Simulation summary

| formula | symmetry | case | method | remark | result |
|---|---|---|---|---|---|
| TaNbN2 | P-6m2 | (11-20) surface, 4.4 Å film | PBEsol | - | ⟨dNN⟩ 2.094 Å; distance between the top and bottom atomic planes of the slab 2.771 Å; shortest interatomic distance d_min 2.039 Å |
| HfS8Sn2Zr | Pm | nanosheet, layer count 1 | PET-OMAD-S+D3(BJ) (machine-learned potential) | - | formation energy from the elements -1.0 eV/atom |
| Co2FeSi6 | P-3m1 | (10-10) slab, t_film = 6.5 Å | WC | doubtful: it includes the strain energy of another functional's geometry | surface energy σ 2.1 J/m² |
| Li2NbO6Ta | R3 | neutral interstitial F atom (F_i), 40-atom supercell | PBEsol | - | displacement d_max of the most displaced host atom 0.262 Å |
| HZO | P-4m2 | neutral Zr vacancy (V_Zr), 48-atom supercell | mBJ | doubtful | calculated largest energy gap near the Fermi level 3.448 eV |
| LuNi2B2C | I4/mmm | (100) surface, 3.4 Å film | r²SCAN | - | near-Fermi-level density of states (DOS, window half-width ≈ 0.2 eV) 0.488 states/eV per atom |
| HfN3Zr2 | I4/mmm | - | PBE | without LO-TO splitting | highest optical phonon frequency at Γ 496 cm⁻¹ |
| CGe2Si3 | P3m1 | neutral Si vacancy (V_Si) (next to 1 C), supercell size: 24 atoms, reference: pure elements | PET-OMat-S (machine-learned potential) | - | E_form 1.9 eV |